Computed values

r²SCAN predicts that Ba5Mg4Zn4 [I4/m] has an elastic constant C11 of 35.0 GPa, an elastic constant C12 of 17.9 GPa, an elastic constant C13 of 14.7 GPa, an elastic constant C33 of 44.4 GPa, an elastic constant C44 of 13.9 GPa and an elastic constant C66 of 15.4 GPa.
r2SCAN+rVV10 predicts that FrYS2 [R-3m] has an average Fr Bader charge of 0.79 e, an average Y Bader charge of 2.04 e and an average S Bader charge of -1.42 e.
r²SCAN predicts that La2Co2SnGeC [Cm] has an imaginary dielectric function ε_2 (interband only) at 3 eV of 12 and an imaginary dielectric function ε_2 (interband only) at 5 eV of 9.8.
r2SCAN+U predicts that NaSmCoWO6 [P21] has a m_e* of 8.40 m_e.
r²SCAN gives Pt2AgGe4 [C2/m] a width of the hyperbolic frequency range of 0.00 eV and an average interband contribution to Im(ε) in the 800–2500 nm range of 44.
r²SCAN predicts that V8Cr2Co [C2/m] has a V 3d orbital occupancy per atom of 4.0, a normalized first moment of the occupied V 3d projected density of states about E_F of -1.63 eV, a Cr 3d orbital occupancy per atom of 5.3, a normalized first moment of the occupied Cr 3d projected density of states about E_F of -1.64 eV, a Co 3d orbital occupancy per atom of 7.8 and a normalized first moment of the occupied Co 3d projected density of states about E_F of -2.40 eV.
r²SCAN predicts that La2RhGe3 [Fmmm] has a Fermi-level density of states of 0.27 per eV per atom.
r²SCAN gives Nb2Mn4Si5 [Ibam] a logarithmic volume derivative of the magnetic moment of 1.57 and a bulk modulus B of 153 GPa.